Calculated properties

transition-state theory with Eckart tunneling on PBE0-D3(BJ)//ωB97X-D3(BJ) run on gas-phase reaction Hf(CH3O)(MeCp)2(CH3) + C6H5OH → Hf(OC6H5)(CH3O)(MeCp)2 + CH4, second reactant: a molecular model of a phenolic hydroxyl; surface modeled: an oxidised carbon mask, or a resist (remark: not checked against measurements) finished: decadic logarithm of the reaction rate constant in cm³ per molecule per second at 100 °C in the high-pressure limit = -20.3, decadic logarithm of the reaction rate constant in cm³ per molecule per second at 200 °C in the high-pressure limit = -19.6, decadic logarithm of the reaction rate constant in cm³ per molecule per second at 300 °C in the high-pressure limit = -19.0, decadic logarithm of the reaction rate constant in cm³ per molecule per second at 400 °C in the high-pressure limit = -18.6
transition-state theory with Eckart tunneling on PBE0-D3(BJ)//ωB97X-D3(BJ) run on TiI4 + Zn(C2H5)2 → Ti(C2H5)I3 + Zn(C2H5)I (gas-phase ligand exchange) (remark: not checked against measurements; part of the path wasn't followed, so the barrier may be higher; overstated, as the saddle lies below the reactants) finished: decadic logarithm of the reaction rate constant in cm³ per molecule per second at 100 °C in the high-pressure limit = -14.2, decadic logarithm of the reaction rate constant in cm³ per molecule per second at 200 °C in the high-pressure limit = -14.4, decadic logarithm of the reaction rate constant in cm³ per molecule per second at 300 °C in the high-pressure limit = -14.6, decadic logarithm of the reaction rate constant in cm³ per molecule per second at 400 °C in the high-pressure limit = -14.6
transition-state theory with Eckart tunneling on r2SCAN-D4//ωB97X-D3(BJ) run on MoBr4 + Si2H6 → MoHBr3 + SiH3SiH2Br (gas-phase ligand exchange) (remark: not checked against measurements) finished: decadic logarithm of the reaction rate constant in cm³ per molecule per second at 100 °C in the high-pressure limit = -27.3, decadic logarithm of the reaction rate constant in cm³ per molecule per second at 200 °C in the high-pressure limit = -24.4, decadic logarithm of the reaction rate constant in cm³ per molecule per second at 300 °C in the high-pressure limit = -22.5, decadic logarithm of the reaction rate constant in cm³ per molecule per second at 400 °C in the high-pressure limit = -21.2
transition-state theory with Eckart tunneling on r2SCAN-D4//ωB97X-D3(BJ) run on TiF4 + Al(CH3)3 → Ti(CH3)F3 + Al(CH3)2F (gas-phase ligand exchange) (remark: not checked against measurements; overstated, as the saddle lies below the reactants) finished: decadic logarithm of the reaction rate constant in cm³ per molecule per second at 100 °C in the high-pressure limit = -9.6, decadic logarithm of the reaction rate constant in cm³ per molecule per second at 200 °C in the high-pressure limit = -10.1, decadic logarithm of the reaction rate constant in cm³ per molecule per second at 300 °C in the high-pressure limit = -10.6, decadic logarithm of the reaction rate constant in cm³ per molecule per second at 400 °C in the high-pressure limit = -11.1
transition-state theory with Eckart tunneling on PW6B95-D3(BJ)//ωB97X-D3(BJ) run on the gas-phase protolysis MoO2Cl2 + N2H4 → MoO2(NH2NH)Cl + HCl (remark: the same calculation in ωB97M-V missed its lab check on rates) finished: decadic logarithm of the reaction rate constant in cm³ per molecule per second at 100 °C in the high-pressure limit = -18.4, decadic logarithm of the reaction rate constant in cm³ per molecule per second at 200 °C in the high-pressure limit = -17.6, decadic logarithm of the reaction rate constant in cm³ per molecule per second at 300 °C in the high-pressure limit = -17.1, decadic logarithm of the reaction rate constant in cm³ per molecule per second at 400 °C in the high-pressure limit = -16.8
transition-state theory with Eckart tunneling on ωB97M-V//ωB97X-D3(BJ) run on gas-phase reaction Ru(C2H5)Cp(CO) + Si(OH)3(Si(OH)3) → Ru(Si(OH)3)2(C2H5)Cp(CO), second reactant: a molecular model of an oxygen vacancy, which is an Si-Si bond; surface modeled: silica (remark: not checked against measurements) finished: decadic logarithm of the reaction rate constant in cm³ per molecule per second at 100 °C in the high-pressure limit = -26.9, decadic logarithm of the reaction rate constant in cm³ per molecule per second at 200 °C in the high-pressure limit = -24.9, decadic logarithm of the reaction rate constant in cm³ per molecule per second at 300 °C in the high-pressure limit = -23.5, decadic logarithm of the reaction rate constant in cm³ per molecule per second at 400 °C in the high-pressure limit = -22.6
transition-state theory with Eckart tunneling on ωB97M-V//ωB97X-D3(BJ) run on WF6 + Al(CH3)3 → W(CH3)F5 + Al(CH3)2F (gas-phase ligand exchange) (remark: not checked against measurements) finished: decadic logarithm of the reaction rate constant in cm³ per molecule per second at 100 °C in the high-pressure limit = -18.4, decadic logarithm of the reaction rate constant in cm³ per molecule per second at 200 °C in the high-pressure limit = -17.6, decadic logarithm of the reaction rate constant in cm³ per molecule per second at 300 °C in the high-pressure limit = -17.0, decadic logarithm of the reaction rate constant in cm³ per molecule per second at 400 °C in the high-pressure limit = -16.6
transition-state theory with Eckart tunneling on ωB97M-V//ωB97X-D3(BJ) run on gas-phase oxidative addition of HCl to RhCl(CO) to form RhHCl2(CO) (remark: this method missed its lab check on rates; needs a change of spin, so may be far slower; may be far slower at low pressure; a path in another spin may be far faster) finished: base-10 logarithm of the bimolecular rate constant in cm³ molecule⁻¹ s⁻¹ for the triplet path at 100 °C in the high-pressure limit = -19.3, base-10 logarithm of the bimolecular rate constant in cm³ molecule⁻¹ s⁻¹ for the triplet path at 200 °C in the high-pressure limit = -17.6, base-10 logarithm of the bimolecular rate constant in cm³ molecule⁻¹ s⁻¹ for the triplet path at 300 °C in the high-pressure limit = -16.5, base-10 logarithm of the bimolecular rate constant in cm³ molecule⁻¹ s⁻¹ for the triplet path at 400 °C in the high-pressure limit = -15.7
transition-state theory with Eckart tunneling on r2SCAN-D4//ωB97X-D3(BJ) run on the gas-phase abstraction MoCl5 + CH3 → MoCl4 + CH3Cl (remark: not checked against measurements; overstated, as the saddle lies below the reactants) finished: decadic logarithm of the reaction rate constant in cm³ per molecule per second at 100 °C in the high-pressure limit = -15.5, decadic logarithm of the reaction rate constant in cm³ per molecule per second at 200 °C in the high-pressure limit = -15.2, decadic logarithm of the reaction rate constant in cm³ per molecule per second at 300 °C in the high-pressure limit = -15.0, decadic logarithm of the reaction rate constant in cm³ per molecule per second at 400 °C in the high-pressure limit = -14.8
transition-state theory with Eckart tunneling on ωB97M-V//ωB97X-D3(BJ) run on gas-phase oxidative addition of SiH4 to MoI4 to form MoH(SiH3)I4 (remark: this method missed its lab check on rates; part of the path wasn't followed, so the barrier may be higher; needs a change of spin, so may be far slower; may be far slower at low pressure; a path in another spin may be far faster) finished: log10 of the HPL rate coefficient (cm³ molecule⁻¹ s⁻¹) on the singlet PES at 100 °C = -37.9, log10 of the HPL rate coefficient (cm³ molecule⁻¹ s⁻¹) on the singlet PES at 200 °C = -32.6, log10 of the HPL rate coefficient (cm³ molecule⁻¹ s⁻¹) on the singlet PES at 300 °C = -29.1, log10 of the HPL rate coefficient (cm³ molecule⁻¹ s⁻¹) on the singlet PES at 400 °C = -26.6
transition-state theory with Eckart tunneling on ωB97M-V//ωB97X-D3(BJ) run on CuCl + SiH2Cl2 → CuH + SiHCl3 (gas-phase ligand exchange) (remark: not checked against measurements) finished: decadic logarithm of the reaction rate constant in cm³ per molecule per second at 100 °C in the high-pressure limit = -18.0, decadic logarithm of the reaction rate constant in cm³ per molecule per second at 200 °C in the high-pressure limit = -17.0, decadic logarithm of the reaction rate constant in cm³ per molecule per second at 300 °C in the high-pressure limit = -16.3, decadic logarithm of the reaction rate constant in cm³ per molecule per second at 400 °C in the high-pressure limit = -15.8
transition-state theory with Eckart tunneling on PBE0-D3(BJ)//ωB97X-D3(BJ) run on gas-phase reaction CH3C(O)OH + Si(CH3)(OSiH3)3 → CH4 + Si(OSiH3)3(OC(O)(CH3)), second reactant: a molecular model of a methyl; surface modeled: a low-k organosilicate (remark: not checked against measurements) finished: decadic logarithm of the reaction rate constant in cm³ per molecule per second at 100 °C in the high-pressure limit = -35.6, decadic logarithm of the reaction rate constant in cm³ per molecule per second at 200 °C in the high-pressure limit = -31.6, decadic logarithm of the reaction rate constant in cm³ per molecule per second at 300 °C in the high-pressure limit = -29.0, decadic logarithm of the reaction rate constant in cm³ per molecule per second at 400 °C in the high-pressure limit = -27.0
transition-state theory with Eckart tunneling on PW6B95-D3(BJ)//ωB97X-D3(BJ) run on gas-phase reaction Si(OCH3)3(CH2CH2CH3) + cyclo[OSiH2OSiH2OSiH2OSiH2] → Si(OCH3)2(CH2CH2CH3)(OSiH2OSiH2OSiH2OSiH2OCH3), second reactant: a molecular model of a siloxane ring of four Si; surface modeled: silica (remark: not checked against measurements) finished: decadic logarithm of the reaction rate constant in cm³ per molecule per second at 100 °C in the high-pressure limit = -28.3, decadic logarithm of the reaction rate constant in cm³ per molecule per second at 200 °C in the high-pressure limit = -26.1, decadic logarithm of the reaction rate constant in cm³ per molecule per second at 300 °C in the high-pressure limit = -24.5, decadic logarithm of the reaction rate constant in cm³ per molecule per second at 400 °C in the high-pressure limit = -23.4
transition-state theory with Eckart tunneling on PW6B95-D3(BJ)//ωB97X-D3(BJ) run on the gas-phase abstraction Ir(EtCp)(cod) + CH3 → Ir(cyclo[CH2CH2CHCHCH2CHCHCH])(EtCp) + CH4, cod: 1,5-cyclooctadiene (remark: not checked against measurements) finished: decadic logarithm of the reaction rate constant in cm³ per molecule per second at 100 °C in the high-pressure limit = -16.1, decadic logarithm of the reaction rate constant in cm³ per molecule per second at 200 °C in the high-pressure limit = -15.6, decadic logarithm of the reaction rate constant in cm³ per molecule per second at 300 °C in the high-pressure limit = -15.2, decadic logarithm of the reaction rate constant in cm³ per molecule per second at 400 °C in the high-pressure limit = -14.8
transition-state theory with Eckart tunneling on PBE0-D3(BJ)//ωB97X-D3(BJ) run on BCl3 + Zn(C2H5)2 → BCl2CH2CH3 + Zn(C2H5)Cl (gas-phase ligand exchange) (remark: not checked against measurements) finished: decadic logarithm of the reaction rate constant in cm³ per molecule per second at 100 °C in the high-pressure limit = -17.0, decadic logarithm of the reaction rate constant in cm³ per molecule per second at 200 °C in the high-pressure limit = -16.6, decadic logarithm of the reaction rate constant in cm³ per molecule per second at 300 °C in the high-pressure limit = -16.2, decadic logarithm of the reaction rate constant in cm³ per molecule per second at 400 °C in the high-pressure limit = -16.0
transition-state theory with Eckart tunneling on r2SCAN-D4//ωB97X-D3(BJ) run on the gas-phase protolysis TiBr4 + HI → TiBr3I + HBr (remark: the same calculation in ωB97M-V missed its lab check on rates) finished: decadic logarithm of the reaction rate constant in cm³ per molecule per second at 100 °C in the high-pressure limit = -19.8, decadic logarithm of the reaction rate constant in cm³ per molecule per second at 200 °C in the high-pressure limit = -18.2, decadic logarithm of the reaction rate constant in cm³ per molecule per second at 300 °C in the high-pressure limit = -17.1, decadic logarithm of the reaction rate constant in cm³ per molecule per second at 400 °C in the high-pressure limit = -16.3
transition-state theory with Eckart tunneling on ωB97M-V//ωB97X-D3(BJ) run on gas-phase reaction Hf(MeCp)2(CH3)2 + cyclo[NHSiH2NHSiH2] → Hf(cyclo[NSiH2NHSiH2])(MeCp)2(CH3) + CH4, second reactant: a molecular model of a silazane ring of two Si; surface modeled: silicon nitride (remark: not checked against measurements; a structure keeps a stray imaginary mode) finished: decadic logarithm of the reaction rate constant in cm³ per molecule per second at 100 °C in the high-pressure limit = -23.7, decadic logarithm of the reaction rate constant in cm³ per molecule per second at 200 °C in the high-pressure limit = -22.3, decadic logarithm of the reaction rate constant in cm³ per molecule per second at 300 °C in the high-pressure limit = -21.4, decadic logarithm of the reaction rate constant in cm³ per molecule per second at 400 °C in the high-pressure limit = -20.7
transition-state theory with Eckart tunneling on PW6B95-D3(BJ)//ωB97X-D3(BJ) run on gas-phase reaction Hf(MeCp)2(CH3)2 + HOSiH2OSiH2OH → Hf(OSiH2OSiH2OH)(MeCp)(CH3)2 + MeCpH, second reactant: a molecular model of a pair of neighbouring silanols; surface modeled: silica; MeCpH: 1-methylcyclopentadiene (remark: not checked against measurements; a proton relay through the neighboring OH wasn't searched, and can be far lower; another of the model's groups binds in the highest saddle, which may lie too low; part of the path wasn't followed, so the barrier may be higher) finished: decadic logarithm of the reaction rate constant in cm³ per molecule per second at 100 °C in the high-pressure limit = -24.3, decadic logarithm of the reaction rate constant in cm³ per molecule per second at 200 °C in the high-pressure limit = -22.8, decadic logarithm of the reaction rate constant in cm³ per molecule per second at 300 °C in the high-pressure limit = -21.9, decadic logarithm of the reaction rate constant in cm³ per molecule per second at 400 °C in the high-pressure limit = -21.1
transition-state theory with Eckart tunneling on r2SCAN-D4//ωB97X-D3(BJ) run on gas-phase reaction WCl5 + Si(OH)(CH3)(OSiH3)2 → W(OSi(CH3)(OSiH3)2)Cl4 + HCl, second reactant: a molecular model of a silanol beside a methyl; surface modeled: a low-k organosilicate (remark: not checked against measurements; overstated, as the saddle lies below the reactants; strong spin-orbit coupling is left out) finished: decadic logarithm of the reaction rate constant in cm³ per molecule per second at 100 °C in the high-pressure limit = -13.8, decadic logarithm of the reaction rate constant in cm³ per molecule per second at 200 °C in the high-pressure limit = -14.4, decadic logarithm of the reaction rate constant in cm³ per molecule per second at 300 °C in the high-pressure limit = -14.8, decadic logarithm of the reaction rate constant in cm³ per molecule per second at 400 °C in the high-pressure limit = -15.0
transition-state theory with Eckart tunneling on ωB97M-V//ωB97X-D3(BJ) run on Ga(C2H5)3 + Si2H6 → GaH(C2H5)2 + CH3CH2SiH2SiH3 (gas-phase ligand exchange) (remark: not checked against measurements) finished: decadic logarithm of the reaction rate constant in cm³ per molecule per second at 100 °C in the high-pressure limit = -30.4, decadic logarithm of the reaction rate constant in cm³ per molecule per second at 200 °C in the high-pressure limit = -27.2, decadic logarithm of the reaction rate constant in cm³ per molecule per second at 300 °C in the high-pressure limit = -25.1, decadic logarithm of the reaction rate constant in cm³ per molecule per second at 400 °C in the high-pressure limit = -23.6
transition-state theory with Eckart tunneling on PBE0-D3(BJ)//ωB97X-D3(BJ) run on GaF3 + AlH3 → GaHF2 + AlH2F (gas-phase ligand exchange) (remark: not checked against measurements; in ωB97M-V at 300 °C it's limited by collisions, so only an upper bound; overstated, as the saddle lies below the reactants; the pair may be trapped as a complex) finished: decadic logarithm of the reaction rate constant in cm³ per molecule per second at 100 °C in the high-pressure limit = -9.3, decadic logarithm of the reaction rate constant in cm³ per molecule per second at 200 °C in the high-pressure limit = -9.3, decadic logarithm of the reaction rate constant in cm³ per molecule per second at 300 °C in the high-pressure limit = -9.3, decadic logarithm of the reaction rate constant in cm³ per molecule per second at 400 °C in the high-pressure limit = -9.2
transition-state theory with Eckart tunneling on PBE0-D3(BJ)//ωB97X-D3(BJ) run on gas-phase reaction Si(OCH3)3(CH2CH2CH3) + Si(CH3)(OSiH3)3 → Si(CH3)(OCH3)2(CH2CH2CH3) + Si(OCH3)(OSiH3)3, second reactant: a molecular model of a methyl; surface modeled: a low-k organosilicate (remark: not checked against measurements) finished: decadic logarithm of the reaction rate constant in cm³ per molecule per second at 100 °C in the high-pressure limit = -48.0, decadic logarithm of the reaction rate constant in cm³ per molecule per second at 200 °C in the high-pressure limit = -41.8, decadic logarithm of the reaction rate constant in cm³ per molecule per second at 300 °C in the high-pressure limit = -37.7, decadic logarithm of the reaction rate constant in cm³ per molecule per second at 400 °C in the high-pressure limit = -34.8
transition-state theory with Eckart tunneling on PBE0-D3(BJ)//ωB97X-D3(BJ) run on SiHI2 + CH4 abstraction channel of the gas-phase SiH2I2 + CH3 reaction finished: decadic logarithm of the reaction rate constant in cm³ per molecule per second at 100 °C in the high-pressure limit = -12.6, decadic logarithm of the reaction rate constant in cm³ per molecule per second at 200 °C in the high-pressure limit = -12.5, decadic logarithm of the reaction rate constant in cm³ per molecule per second at 300 °C in the high-pressure limit = -12.5, decadic logarithm of the reaction rate constant in cm³ per molecule per second at 400 °C in the high-pressure limit = -12.4
transition-state theory with Eckart tunneling on ωB97M-V//ωB97X-D3(BJ) run on the gas-phase protolysis AlH(CH3)2 + HCOOH → Al(HCOO)(CH3)2 + H2 (remark: this method missed its lab check on rates; in ωB97M-V at 300 °C it's limited by collisions, so only an upper bound; part of the path wasn't followed, so the barrier may be higher; overstated, as the saddle lies below the reactants) finished: decadic logarithm of the reaction rate constant in cm³ per molecule per second at 100 °C in the high-pressure limit = -9.4, decadic logarithm of the reaction rate constant in cm³ per molecule per second at 200 °C in the high-pressure limit = -9.3, decadic logarithm of the reaction rate constant in cm³ per molecule per second at 300 °C in the high-pressure limit = -9.3, decadic logarithm of the reaction rate constant in cm³ per molecule per second at 400 °C in the high-pressure limit = -9.2